Simulation summary

a free-standing (001) film of 6 cation layers cut from tetragonal (P42/nmc) HfO2, indexed on a 3.6 × 3.6 × 5.2 Å cell, with 4 H2O taken up on each face per 25 Å² cell
functional: HSE06 on r2SCAN+rVV10 geometries
remark: not checked against measurements; the film left that phase as it relaxed, and what it became depends on the search
surface excess energy per unit area relative to the parent crystal and gaseous H₂O at 0 K, averaged over both sides: -1.018 J m-2
energy with respect to the bulk monoclinic (P21/c) phase and isolated H₂O at 0 K: -114.5 meV per cation

a free-standing (011) film of 8 cation layers cut from polar orthorhombic (Pca21) ZrO2, polar axis c, with 2 × (OH⁻ added on the positive face and H⁺ added on the negative face) per 38 Å² cell
functional: one-shot HSE06 on r2SCAN+rVV10 orbitals and geometries
remark: not checked against measurements; includes the effect of the field from its faces' net charge
surface excess energy per unit area relative to the parent crystal and gaseous H₂O at 0 K, averaged over both sides: 0.998 J m-2
energy with respect to the bulk monoclinic (P21/c) phase and isolated H₂O at 0 K: 356.9 meV per cation